Simulation summary

Task: estimate the DFT-r2SCAN result for a Zn atom (bonded to 4 O; 2.78 Å from the defect) at an O vacancy (charge +2; the missing O was bonded to 1 In, 1 Ga and 1 Zn; nearest metals Ga at 1.8 Å, Zn at 1.8 Å, In at 2.2 Å, Zn at 2.8 Å and Zn at 3.3 Å) in low-density amorphous InGaZnO4 (5.53 g/cm³) (remark: such values missed their lab check; a learned potential made the glass).
Answer: ⁶⁷Zn C_Q -26.4 MHz and quadrupole asymmetry parameter η 0.76